Relaxed structures from a DFT study of the reaction O-SiCl3* + H2O + pyridine → O-SiCl2(OH)* + pyridine·HCl (co-reactant's ligand exchange; following O-H* + SiCl4 → O-SiCl3* + HCl; the grafted Si is bonded to one O of the surface) on α-cristobalite SiO2(101) with 4.9 single silanols per nm²

They can include metastable forms, forms that only their symmetry keeps from distorting, and reference structures, such as a clean host or a free molecule. Many lattices were held, and may come from another functional. Learned potentials proposed many of the starting structures, and made any amorphous part.

A slab (3 Cl, 15 H, 64 O and 33 Si atoms), relaxed in r2SCAN+rVV10 with the first 40 atoms held:
115
Lattice="12.8567 0 0 -2.0524 12.6918 0 0 0 25" pbc="T T F"
H 7.08 2.814 6
H 3.353 5.987 6
H -0.375 9.16 6
H 8.755 12.333 6
H 1.73 0.184 6.474
H 10.859 3.357 6.474
H 7.132 6.53 6.474
H 3.405 9.703 6.474
O 5.86 1.102 7.332
O 2.133 4.275 7.332
O 11.262 7.448 7.332
O 7.535 10.621 7.332
Si 6.589 2.542 7.355
Si 2.862 5.715 7.355
Si -0.866 8.888 7.355
Si 8.264 12.061 7.355
Si 2.254 0.294 7.843
O 9.266 0.518 7.774
Si 11.383 3.467 7.843
O 5.539 3.691 7.774
Si 7.656 6.64 7.843
O 1.812 6.864 7.774
Si 3.929 9.813 7.843
O 10.942 10.037 7.774
O 0 2.816 7.898
O 9.129 5.989 7.898
O 5.402 9.162 7.898
O 1.675 12.335 7.898
Si 5.232 0.017 8.345
O 2.383 1.84 8.29
Si 1.505 3.19 8.345
O 11.512 5.013 8.29
Si 10.634 6.363 8.345
O 7.785 8.186 8.29
Si 6.907 9.536 8.345
O 4.058 11.358 8.29
O 7.806 2.577 8.414
O 4.078 5.75 8.414
O 0.351 8.923 8.414
O 9.48 12.096 8.414
Si 10.775 11.238 8.849
Si 9.108 1.719 8.855
O 10.409 2.676 8.865
Si 5.379 4.893 8.854
O 6.681 5.849 8.866
Si 1.652 8.065 8.852
O 2.952 9.023 8.868
O -0.772 12.187 8.869
O 5.247 0.639 9.839
O 1.526 3.831 9.823
O 10.667 7.013 9.819
O 6.93 10.183 9.82
O 1.463 7.478 10.347
O 10.529 10.663 10.338
O 8.931 1.148 10.355
O 5.192 4.327 10.357
O 0.112 2.135 11.248
O 9.223 5.326 11.214
O 5.466 8.516 11.218
Si 4.608 0.414 11.303
Si 0.866 3.57 11.267
Si 9.993 6.751 11.256
Si 6.257 9.932 11.26
O 1.726 11.708 11.279
O -0.167 4.766 11.607
O 8.961 7.944 11.592
O 5.242 11.136 11.603
O 3.609 1.635 11.653
Si 9.41 1.357 11.891
Si 5.683 4.548 11.887
Si 1.935 7.682 11.884
Si 11.033 10.838 11.864
O -0.353 10.185 12.01
O 10.884 0.745 12.136
O 7.153 3.932 12.127
O 3.412 7.091 12.137
O 9.53 2.923 12.272
O 5.801 6.114 12.263
O 2.035 9.255 12.253
Si 1.168 10.608 12.316
O -1.664 12.393 12.271
O 5.765 0.395 12.43
Si 12.435 1.098 12.385
O 2.034 3.618 12.384
Si 8.701 4.303 12.367
O 11.153 6.774 12.384
Si 4.957 7.486 12.369
O 7.42 9.936 12.384
Si -0.391 5.9 12.745
Si 8.728 9.06 12.746
O 8.352 0.583 12.83
Si 3.362 2.782 12.773
O 4.636 3.775 12.848
O 0.887 6.891 12.829
O 10.007 10.051 12.835
Si 5.056 12.241 12.781
O -0.184 1.775 13.847
O 8.924 5.015 13.818
O 5.17 8.192 13.823
O 1.313 11.266 13.799
H 0.721 1.736 14.189
O 2.978 2.14 14.216
H 9.824 4.958 14.173
O -0.753 5.196 14.168
H 6.079 8.189 14.162
O 8.374 8.329 14.157
O 4.882 11.526 14.22
H 8.71 7.434 14.289
H 4.859 10.562 14.251
H -0.341 4.347 14.367
H 3.593 1.557 14.675
Si 1.309 10.933 15.367
Cl 2.442 9.308 15.76
Cl -0.592 10.615 15.979
Cl 2.072 12.541 16.348

A slab (5 C, 3 Cl, 22 H, 1 N, 65 O and 33 Si atoms), relaxed in r2SCAN+rVV10 with the first 40 atoms held:
129
Lattice="12.8567 0 0 -2.0524 12.6918 0 0 0 25" pbc="T T F"
H 7.08 2.814 6
H 3.353 5.987 6
H -0.375 9.16 6
H 8.755 12.333 6
H 1.73 0.184 6.474
H 10.859 3.357 6.474
H 7.132 6.53 6.474
H 3.405 9.703 6.474
O 5.86 1.102 7.332
O 2.133 4.275 7.332
O 11.262 7.448 7.332
O 7.535 10.621 7.332
Si 6.589 2.542 7.355
Si 2.862 5.715 7.355
Si -0.866 8.888 7.355
Si 8.264 12.061 7.355
Si 2.254 0.294 7.843
O 9.266 0.518 7.774
Si 11.383 3.467 7.843
O 5.539 3.691 7.774
Si 7.656 6.64 7.843
O 1.812 6.864 7.774
Si 3.929 9.813 7.843
O 10.942 10.037 7.774
O 0 2.816 7.898
O 9.129 5.989 7.898
O 5.402 9.162 7.898
O 1.675 12.335 7.898
Si 5.232 0.017 8.345
O 2.383 1.84 8.29
Si 1.505 3.19 8.345
O 11.512 5.013 8.29
Si 10.634 6.363 8.345
O 7.785 8.186 8.29
Si 6.907 9.536 8.345
O 4.058 11.358 8.29
O 7.806 2.577 8.414
O 4.078 5.75 8.414
O 0.351 8.923 8.414
O 9.48 12.096 8.414
Si 10.774 11.24 8.847
Si 9.103 1.717 8.854
O 10.409 2.671 8.867
Si 5.378 4.895 8.852
O 6.683 5.845 8.867
Si 1.649 8.066 8.852
O 2.954 9.019 8.868
O -0.77 12.185 8.868
O 1.575 3.828 9.824
O 10.65 6.983 9.839
O 7.012 10.183 9.806
O 5.236 0.602 9.861
O 8.877 1.146 10.346
O 10.522 10.676 10.336
O 5.172 4.345 10.357
O 1.437 7.508 10.357
O 0.14 2.113 11.175
O 5.506 8.508 11.157
Si 6.317 9.915 11.224
Si 4.654 0.351 11.349
Si 0.919 3.53 11.262
O 9.277 5.3 11.315
Si 10.039 6.73 11.312
O 1.788 11.639 11.359
O 5.301 11.135 11.489
O -0.121 4.718 11.602
O 3.662 1.562 11.749
O 9.023 7.925 11.687
Si 9.408 1.31 11.868
Si 5.689 4.548 11.878
Si 1.955 7.661 11.88
Si 11.051 10.851 11.851
O 10.897 0.697 11.987
O 3.448 7.076 12.042
O -0.345 10.168 11.96
O 7.149 3.895 12.064
Si 12.425 1.093 12.303
O 9.518 2.864 12.292
O 5.815 6.109 12.294
Si 4.988 7.495 12.314
O -1.634 12.409 12.265
O 2.068 3.54 12.401
Si 8.687 4.246 12.402
O 11.238 6.73 12.403
O 2.023 9.204 12.368
O 7.445 9.895 12.374
Si 1.154 10.565 12.382
O 5.83 0.324 12.462
Si 5.118 12.143 12.746
O 8.413 0.489 12.843
Si 3.41 2.74 12.832
Si -0.323 5.832 12.758
Si 8.78 9.083 12.804
O 10.04 10.093 12.849
O 4.652 3.783 12.856
O 0.969 6.815 12.851
O -0.295 1.869 13.733
O 5.242 8.192 13.762
H 5.137 9.16 13.847
O 8.762 4.866 13.9
O 1.173 11.196 13.871
O 4.994 11.141 14.001
H -0.463 4.135 14.192
O -0.575 5.097 14.186
H 9.626 5.131 14.236
O 3.11 2.201 14.326
O 8.597 8.468 14.289
H 0.358 1.516 14.352
H 7.74 8.057 14.451
H 2.536 5.396 14.707
H 3.649 1.546 14.796
H 4.783 11.327 14.95
H 2.046 7.8 15.219
C 3.228 5.979 15.303
Si 0.802 11.52 15.396
Cl -1.094 12.246 15.546
H 4.661 4.404 15.567
C 2.937 7.301 15.574
C 4.414 5.438 15.785
O 1.806 12.627 15.993
N 3.788 8.038 16.303
H 2.656 12.237 16.348
C 5.283 6.231 16.529
H 3.635 9.069 16.464
Cl 0.777 9.785 16.47
C 4.944 7.547 16.77
H 6.219 5.841 16.906
Cl 4.181 11.017 16.855
H 5.561 8.253 17.315

A slab (5 C, 3 Cl, 22 H, 1 N, 65 O and 33 Si atoms), relaxed in r2SCAN+rVV10 with the first 40 atoms held:
129
Lattice="12.8567 0 0 -2.0524 12.6918 0 0 0 25" pbc="T T F"
H 7.08 2.814 6
H 3.353 5.987 6
H -0.375 9.16 6
H 8.755 12.333 6
H 1.73 0.184 6.474
H 10.859 3.357 6.474
H 7.132 6.53 6.474
H 3.405 9.703 6.474
O 5.86 1.102 7.332
O 2.133 4.275 7.332
O 11.262 7.448 7.332
O 7.535 10.621 7.332
Si 6.589 2.542 7.355
Si 2.862 5.715 7.355
Si -0.866 8.888 7.355
Si 8.264 12.061 7.355
Si 2.254 0.294 7.843
O 9.266 0.518 7.774
Si 11.383 3.467 7.843
O 5.539 3.691 7.774
Si 7.656 6.64 7.843
O 1.812 6.864 7.774
Si 3.929 9.813 7.843
O 10.942 10.037 7.774
O 0 2.816 7.898
O 9.129 5.989 7.898
O 5.402 9.162 7.898
O 1.675 12.335 7.898
Si 5.232 0.017 8.345
O 2.383 1.84 8.29
Si 1.505 3.19 8.345
O 11.512 5.013 8.29
Si 10.634 6.363 8.345
O 7.785 8.186 8.29
Si 6.907 9.536 8.345
O 4.058 11.358 8.29
O 7.806 2.577 8.414
O 4.078 5.75 8.414
O 0.351 8.923 8.414
O 9.48 12.096 8.414
Si 9.104 1.721 8.85
Si 10.777 11.236 8.849
O 10.411 2.672 8.866
Si 5.379 4.897 8.852
O 6.684 5.847 8.866
Si 1.647 8.067 8.852
O 2.955 9.016 8.868
O -0.774 12.19 8.867
O 1.574 3.825 9.826
O 10.671 6.997 9.83
O 6.995 10.149 9.827
O 5.23 0.591 9.866
O 8.871 1.17 10.347
O 10.55 10.637 10.326
O 5.182 4.359 10.363
O 1.41 7.519 10.356
O 0.097 2.157 11.202
O 9.23 5.312 11.226
O 5.429 8.544 11.21
Si 4.625 0.351 11.346
Si 0.907 3.552 11.263
Si 10.008 6.734 11.273
Si 6.299 9.916 11.254
O 1.743 11.652 11.375
O 5.335 11.181 11.514
O -0.127 4.752 11.582
O 8.988 7.928 11.629
O 3.644 1.581 11.722
Si 9.401 1.351 11.865
Si 5.667 4.583 11.892
Si 1.912 7.681 11.884
Si 11.037 10.848 11.855
O 10.875 0.718 11.996
O 3.385 7.045 12.038
O -0.365 10.171 12.045
O 7.133 3.948 12.116
O -1.654 12.421 12.183
Si 12.412 1.096 12.303
O 9.517 2.912 12.284
O 5.769 6.143 12.316
Si 4.904 7.512 12.347
O 2.05 3.559 12.408
Si 8.684 4.293 12.366
O 11.166 6.705 12.407
O 2.014 9.221 12.366
O 7.405 9.846 12.425
Si 1.142 10.584 12.434
O 5.792 0.327 12.471
Si -0.363 5.851 12.741
O 8.383 0.571 12.843
Si 3.395 2.749 12.811
O 4.629 3.799 12.85
O 0.894 6.865 12.85
Si 8.77 9.048 12.791
O 9.978 10.117 12.82
Si 5.113 12.2 12.753
O -0.255 1.814 13.755
O 8.849 4.995 13.833
O 5.049 8.19 13.814
H 5.099 9.157 13.896
O 1.233 11.238 13.907
O 5.057 11.286 14.083
H -0.47 4.13 14.161
O -0.6 5.091 14.169
H 9.749 5.059 14.177
H 8.414 7.412 14.244
O 8.67 8.342 14.242
O 3.146 2.188 14.312
H 0.135 1.234 14.433
H 3.556 1.375 14.637
H 4.33 11.319 14.734
H 1.978 4.403 15.185
Cl -1.274 11.915 15.308
C 2.637 5.19 15.531
H 1.137 6.765 15.46
Si 0.844 11.243 15.487
H 4.358 3.927 15.698
C 2.157 6.474 15.671
C 3.974 4.932 15.823
N 2.987 7.448 16.077
H 2.654 8.428 16.12
Cl 2.983 10.569 16.132
C 4.802 5.964 16.249
Cl 0.165 9.391 16.198
O 1.238 12.645 16.267
H 2.493 0.472 16.429
C 4.28 7.236 16.356
H 5.849 5.797 16.465
H 4.853 8.11 16.637

A slab (5 C, 3 Cl, 22 H, 1 N, 65 O and 33 Si atoms), relaxed in r2SCAN+rVV10 with the first 40 atoms held:
129
Lattice="12.8567 0 0 -2.0524 12.6918 0 0 0 25" pbc="T T F"
H 7.08 2.814 6
H 3.353 5.987 6
H -0.375 9.16 6
H 8.755 12.333 6
H 1.73 0.184 6.474
H 10.859 3.357 6.474
H 7.132 6.53 6.474
H 3.405 9.703 6.474
O 5.86 1.102 7.332
O 2.133 4.275 7.332
O 11.262 7.448 7.332
O 7.535 10.621 7.332
Si 6.589 2.542 7.355
Si 2.862 5.715 7.355
Si -0.866 8.888 7.355
Si 8.264 12.061 7.355
Si 2.254 0.294 7.843
O 9.266 0.518 7.774
Si 11.383 3.467 7.843
O 5.539 3.691 7.774
Si 7.656 6.64 7.843
O 1.812 6.864 7.774
Si 3.929 9.813 7.843
O 10.942 10.037 7.774
O 0 2.816 7.898
O 9.129 5.989 7.898
O 5.402 9.162 7.898
O 1.675 12.335 7.898
Si 5.232 0.017 8.345
O 2.383 1.84 8.29
Si 1.505 3.19 8.345
O 11.512 5.013 8.29
Si 10.634 6.363 8.345
O 7.785 8.186 8.29
Si 6.907 9.536 8.345
O 4.058 11.358 8.29
O 7.806 2.577 8.414
O 4.078 5.75 8.414
O 0.351 8.923 8.414
O 9.48 12.096 8.414
Si 1.645 8.065 8.848
Si 9.106 1.719 8.854
O 10.41 2.674 8.867
Si 5.378 4.896 8.855
O 6.684 5.846 8.867
O 2.955 9.013 8.87
Si 10.779 11.239 8.853
O -0.772 12.191 8.867
O 5.242 0.641 9.833
O 1.565 3.815 9.829
O 10.673 6.992 9.829
O 6.945 10.156 9.836
O 1.392 7.479 10.333
O 10.559 10.677 10.349
O 8.913 1.157 10.357
O 5.18 4.365 10.37
O 0.162 2.069 11.208
O 9.251 5.276 11.218
O 5.507 8.471 11.245
Si 4.629 0.348 11.296
Si 0.911 3.502 11.264
Si 10.021 6.702 11.271
Si 6.321 9.878 11.295
O 1.837 11.598 11.266
O -0.158 4.668 11.595
O 8.993 7.884 11.638
O 3.589 1.526 11.678
O 5.305 11.073 11.674
Si 9.424 1.333 11.886
Si 5.664 4.533 11.907
Si 1.926 7.619 11.851
Si 11.09 10.821 11.873
O 3.403 6.982 11.966
O -0.291 10.185 11.994
O 10.907 0.729 12.073
O 7.142 3.92 12.106
O 9.519 2.891 12.313
O 2.064 9.163 12.305
O -1.634 12.372 12.321
O 5.825 0.404 12.379
Si 12.454 1.066 12.358
O 2.056 3.537 12.405
Si 8.688 4.274 12.366
O 5.754 6.078 12.394
O 11.189 6.679 12.393
Si 4.902 7.453 12.353
O 7.477 9.85 12.42
Si 1.236 10.551 12.355
Si -0.356 5.802 12.73
O 8.409 0.524 12.846
Si 3.38 2.681 12.796
O 4.644 3.697 12.841
O 0.928 6.783 12.821
Si 8.813 9.012 12.798
O 10.063 10.033 12.832
Si 5.076 12.227 12.787
O -0.212 1.811 13.804
O 8.846 4.997 13.824
O 4.968 8.15 13.822
O 1.437 11.266 13.782
H 4.905 9.113 13.896
H -0.513 4.093 14.148
O -0.625 5.056 14.163
H 9.747 5.058 14.169
H 8.448 7.368 14.237
O 8.668 8.306 14.246
O 4.815 11.494 14.21
H 0.59 1.565 14.288
O 3.081 2.076 14.264
H 3.606 1.32 14.627
H 4.089 11.873 14.737
H 1.928 4.042 15.331
O 4.406 0.012 15.415
Cl 0.291 9.269 15.377
Si 1.357 11.274 15.413
C 2.501 4.919 15.605
H 0.826 6.307 15.56
H 4.374 3.881 15.688
C 1.882 6.143 15.723
C 3.876 4.836 15.812
N 2.611 7.224 16.04
C 4.597 5.974 16.149
H 2.116 8.131 16.067
H 4.623 0.286 16.313
H 5.669 5.945 16.299
C 3.933 7.179 16.254
Cl -0.3 12.197 16.269
H 4.413 8.12 16.484
Cl 2.753 10.386 16.796

A slab (5 C, 3 Cl, 22 H, 1 N, 65 O and 33 Si atoms), relaxed in r2SCAN+rVV10 with the first 40 atoms held:
129
Lattice="12.8567 0 0 -2.0524 12.6918 0 0 0 25" pbc="T T F"
H 7.08 2.814 6
H 3.353 5.987 6
H -0.375 9.16 6
H 8.755 12.333 6
H 1.73 0.184 6.474
H 10.859 3.357 6.474
H 7.132 6.53 6.474
H 3.405 9.703 6.474
O 5.86 1.102 7.332
O 2.133 4.275 7.332
O 11.262 7.448 7.332
O 7.535 10.621 7.332
Si 6.589 2.542 7.355
Si 2.862 5.715 7.355
Si -0.866 8.888 7.355
Si 8.264 12.061 7.355
Si 2.254 0.294 7.843
O 9.266 0.518 7.774
Si 11.383 3.467 7.843
O 5.539 3.691 7.774
Si 7.656 6.64 7.843
O 1.812 6.864 7.774
Si 3.929 9.813 7.843
O 10.942 10.037 7.774
O 0 2.816 7.898
O 9.129 5.989 7.898
O 5.402 9.162 7.898
O 1.675 12.335 7.898
Si 5.232 0.017 8.345
O 2.383 1.84 8.29
Si 1.505 3.19 8.345
O 11.512 5.013 8.29
Si 10.634 6.363 8.345
O 7.785 8.186 8.29
Si 6.907 9.536 8.345
O 4.058 11.358 8.29
O 7.806 2.577 8.414
O 4.078 5.75 8.414
O 0.351 8.923 8.414
O 9.48 12.096 8.414
Si 1.645 8.065 8.844
Si 10.777 11.24 8.844
Si 9.111 1.719 8.862
O 10.408 2.681 8.864
Si 5.375 4.893 8.865
O 6.682 5.846 8.865
O 2.953 9.016 8.873
O -0.769 12.184 8.87
O 5.232 0.63 9.83
O 1.566 3.856 9.804
O 10.681 6.992 9.83
O 6.931 10.162 9.838
O 1.384 7.485 10.33
O 10.529 10.667 10.332
O 8.984 1.157 10.376
O 5.174 4.373 10.383
O 0.221 2.084 11.188
Si 0.941 3.536 11.248
O 9.23 5.298 11.219
Si 4.648 0.435 11.32
Si 10.025 6.708 11.271
O 5.518 8.49 11.274
Si 6.327 9.901 11.31
O 1.871 11.668 11.414
O 3.61 1.617 11.636
O -0.165 4.681 11.568
O 9.015 7.907 11.633
O 5.317 11.089 11.724
Si 1.926 7.616 11.841
Si 11.091 10.831 11.836
Si 9.481 1.358 11.913
Si 5.636 4.524 11.932
O -0.289 10.171 11.914
O 3.405 6.994 11.951
O 7.128 3.928 12.114
O 10.98 0.816 12.174
O 5.896 0.512 12.336
O 9.518 2.925 12.32
O 2.057 9.164 12.308
Si 1.214 10.541 12.348
O -1.596 12.372 12.275
Si 12.554 1.105 12.378
O 2.085 3.628 12.368
Si 8.668 4.293 12.367
O 5.748 6.081 12.407
O 11.188 6.676 12.403
Si 4.902 7.455 12.357
O 7.503 9.87 12.419
Si -0.351 5.796 12.717
O 0.926 6.793 12.821
Si 8.838 9.031 12.791
O 10.095 10.048 12.835
Si 5.094 12.287 12.801
O 8.474 0.525 12.86
Si 3.342 2.684 12.859
O 4.632 3.71 12.889
O 0.042 1.817 13.808
O 8.836 5.026 13.824
O 4.933 8.153 13.833
H 4.869 9.117 13.885
O 1.243 11.087 13.888
H 0.999 1.784 14.053
H -0.433 4.09 14.144
O 2.99 2 14.231
O -0.6 5.047 14.153
H 9.739 5.048 14.168
H 8.496 7.382 14.229
O 8.713 8.322 14.244
O 4.733 11.621 14.232
H 4.014 12.11 14.699
H 4.034 1.02 14.871
O 4.697 0.392 15.335
Cl -0.182 8.921 15.339
H 2.04 3.786 15.356
Si 0.865 10.691 15.381
C 2.603 4.674 15.618
H 0.938 6.068 15.575
H 4.458 3.616 15.651
C 1.997 5.904 15.728
C 3.983 4.581 15.788
N 2.748 6.983 16.015
C 4.726 5.718 16.086
H 2.296 7.897 16.067
H 4.803 0.745 16.223
H 5.802 5.68 16.201
C 4.077 6.929 16.195
Cl -0.293 12.051 16.3
H 4.574 7.867 16.396
Cl 2.518 10.24 16.518

A slab (5 C, 3 Cl, 22 H, 1 N, 65 O and 33 Si atoms), relaxed in r2SCAN+rVV10 with the first 40 atoms held:
129
Lattice="12.8567 0 0 -2.0524 12.6918 0 0 0 25" pbc="T T F"
H 7.08 2.814 6
H 3.353 5.987 6
H -0.375 9.16 6
H 8.755 12.333 6
H 1.73 0.184 6.474
H 10.859 3.357 6.474
H 7.132 6.53 6.474
H 3.405 9.703 6.474
O 5.86 1.102 7.332
O 2.133 4.275 7.332
O 11.262 7.448 7.332
O 7.535 10.621 7.332
Si 6.589 2.542 7.355
Si 2.862 5.715 7.355
Si -0.866 8.888 7.355
Si 8.264 12.061 7.355
Si 2.254 0.294 7.843
O 9.266 0.518 7.774
Si 11.383 3.467 7.843
O 5.539 3.691 7.774
Si 7.656 6.64 7.843
O 1.812 6.864 7.774
Si 3.929 9.813 7.843
O 10.942 10.037 7.774
O 0 2.816 7.898
O 9.129 5.989 7.898
O 5.402 9.162 7.898
O 1.675 12.335 7.898
Si 5.232 0.017 8.345
O 2.383 1.84 8.29
Si 1.505 3.19 8.345
O 11.512 5.013 8.29
Si 10.634 6.363 8.345
O 7.785 8.186 8.29
Si 6.907 9.536 8.345
O 4.058 11.358 8.29
O 7.806 2.577 8.414
O 4.078 5.75 8.414
O 0.351 8.923 8.414
O 9.48 12.096 8.414
Si 1.646 8.065 8.845
Si 10.777 11.237 8.847
Si 9.107 1.719 8.859
O 10.41 2.673 8.866
Si 5.378 4.897 8.858
O 6.685 5.845 8.865
O 2.953 9.018 8.868
O -0.773 12.19 8.868
O 5.251 0.644 9.836
O 1.502 3.831 9.826
O 10.703 6.99 9.821
O 6.977 10.149 9.836
O 1.403 7.485 10.33
O 10.548 10.647 10.331
O 8.922 1.165 10.369
O 5.176 4.378 10.377
O 5.501 8.468 11.206
Si 4.618 0.402 11.299
O 0.106 2.16 11.292
Si 0.865 3.594 11.287
O 9.245 5.335 11.261
Si 10.039 6.75 11.262
Si 6.303 9.873 11.272
O 1.737 11.696 11.262
O 9.021 7.97 11.538
O 5.291 11.096 11.572
O 3.626 1.617 11.672
O -0.154 4.79 11.654
Si 1.943 7.671 11.841
Si 9.398 1.344 11.91
Si 5.681 4.565 11.908
Si 11.052 10.837 11.854
O 3.413 7.031 11.968
O -0.333 10.183 12.021
O 10.876 0.732 12.135
O 7.154 3.938 12.086
O 2.076 9.243 12.223
O -1.654 12.398 12.235
O 9.493 2.901 12.341
Si 1.197 10.587 12.298
O 5.787 0.356 12.412
Si 12.428 1.09 12.39
O 2.061 3.621 12.371
Si 8.697 4.304 12.391
O 5.786 6.114 12.381
O 11.182 6.776 12.399
Si 4.914 7.48 12.357
O 7.426 9.839 12.444
O 8.36 0.53 12.847
Si 3.373 2.778 12.777
Si -0.349 5.932 12.799
O 0.931 6.918 12.843
Si 8.79 9.014 12.754
O 10.02 10.072 12.834
Si 5.066 12.184 12.753
O 4.658 3.754 12.865
O 4.914 8.295 13.754
O 1.364 11.244 13.785
O -0.242 1.688 13.89
O 8.963 4.941 13.868
H 8.851 5.897 13.98
O 8.699 8.147 14.116
H 4.81 10.431 14.088
H 0.655 1.923 14.167
O 2.978 2.148 14.223
O 4.85 11.399 14.155
O -0.515 5.299 14.277
H 11.492 4.882 14.458
H 5.533 8.147 14.506
H 3.594 1.564 14.68
H 7.94 8.224 14.745
H 11.478 0.254 15.326
Si 1.35 11.023 15.363
H 8.925 10.506 15.549
O 6.639 8.322 15.777
C 8.488 12.609 15.755
Cl 2.31 9.328 15.89
C 8.21 11.258 15.874
Cl -0.564 10.972 16.025
H 9.758 1.896 16.076
H 6.756 9.299 16.133
C 9.58 0.83 16.176
Cl 2.293 12.605 16.244
N 7.055 10.798 16.374
H 6.638 7.725 16.531
C 8.388 0.357 16.709
C 6.138 11.679 16.782
H 7.609 1.035 17.04
H 5.205 11.264 17.154

A slab (5 C, 3 Cl, 22 H, 1 N, 65 O and 33 Si atoms), relaxed in r2SCAN+rVV10 with the first 40 atoms held:
129
Lattice="12.8567 0 0 -2.0524 12.6918 0 0 0 25" pbc="T T F"
H 7.08 2.814 6
H 3.353 5.987 6
H -0.375 9.16 6
H 8.755 12.333 6
H 1.73 0.184 6.474
H 10.859 3.357 6.474
H 7.132 6.53 6.474
H 3.405 9.703 6.474
O 5.86 1.102 7.332
O 2.133 4.275 7.332
O 11.262 7.448 7.332
O 7.535 10.621 7.332
Si 6.589 2.542 7.355
Si 2.862 5.715 7.355
Si -0.866 8.888 7.355
Si 8.264 12.061 7.355
Si 2.254 0.294 7.843
O 9.266 0.518 7.774
Si 11.383 3.467 7.843
O 5.539 3.691 7.774
Si 7.656 6.64 7.843
O 1.812 6.864 7.774
Si 3.929 9.813 7.843
O 10.942 10.037 7.774
O 0 2.816 7.898
O 9.129 5.989 7.898
O 5.402 9.162 7.898
O 1.675 12.335 7.898
Si 5.232 0.017 8.345
O 2.383 1.84 8.29
Si 1.505 3.19 8.345
O 11.512 5.013 8.29
Si 10.634 6.363 8.345
O 7.785 8.186 8.29
Si 6.907 9.536 8.345
O 4.058 11.358 8.29
O 7.806 2.577 8.414
O 4.078 5.75 8.414
O 0.351 8.923 8.414
O 9.48 12.096 8.414
Si 1.645 8.064 8.849
Si 10.777 11.239 8.847
Si 9.107 1.719 8.859
O 10.41 2.674 8.866
Si 5.379 4.897 8.862
O 6.687 5.844 8.864
O 2.951 9.017 8.869
O -0.773 12.19 8.869
O 5.235 0.638 9.839
O 1.526 3.834 9.821
O 10.694 7.003 9.818
O 6.966 10.144 9.838
O 1.386 7.482 10.333
O 10.544 10.665 10.338
O 8.928 1.161 10.367
O 5.193 4.385 10.388
O 0.11 2.127 11.233
O 9.247 5.296 11.201
Si 10.008 6.727 11.241
O 5.462 8.472 11.2
Si 4.609 0.395 11.306
Si 0.862 3.564 11.259
Si 6.275 9.869 11.269
O 1.738 11.681 11.286
O 8.969 7.922 11.546
O -0.182 4.748 11.605
O 5.281 11.106 11.569
O 3.607 1.609 11.675
Si 9.39 1.345 11.912
Si 5.658 4.595 11.932
Si 1.909 7.651 11.853
Si 11.037 10.839 11.865
O 3.379 7.021 11.986
O -0.35 10.191 12.038
O 10.877 0.762 12.156
O 7.137 3.99 12.159
O 9.48 2.907 12.328
O 2.028 9.217 12.256
Si 1.183 10.582 12.328
O -1.675 12.394 12.283
O 5.784 0.371 12.411
Si 12.433 1.104 12.379
O 2.026 3.604 12.377
Si 8.694 4.315 12.376
O 5.746 6.141 12.399
O 11.148 6.759 12.387
Si 4.873 7.511 12.384
O 7.411 9.832 12.432
Si -0.397 5.882 12.745
Si 8.766 9.005 12.733
O 8.353 0.531 12.843
Si 3.354 2.772 12.777
O 0.883 6.864 12.831
O 9.997 10.054 12.821
Si 5.055 12.186 12.758
O 4.626 3.76 12.861
O 4.874 8.356 13.745
O -0.168 1.79 13.84
O 8.95 5.069 13.809
O 1.349 11.24 13.809
H 0.755 1.79 14.144
H 9.861 5.018 14.139
H 8.771 7.226 14.078
O 8.644 8.186 14.142
H 4.832 10.436 14.108
O 2.941 2.143 14.22
O -0.768 5.168 14.164
O 4.823 11.407 14.154
H -0.352 4.318 14.351
H 5.453 8.253 14.58
H 3.557 1.581 14.706
H 9.723 12.366 15.159
H 7.221 8.19 15.371
Si 1.397 11.023 15.393
H 10.433 1.727 15.618
C 8.736 12.299 15.601
H 8.749 10.148 15.722
O 6.359 8.308 15.804
C 10.039 0.746 15.864
Cl 2.436 9.376 15.901
C 8.191 11.062 15.913
Cl -0.499 10.898 16.098
H 6.429 9.229 16.179
Cl 2.286 12.657 16.231
C 8.782 0.6 16.436
N 6.975 10.91 16.449
H 8.16 1.462 16.656
C 6.265 12.011 16.704
H 5.276 11.856 17.126
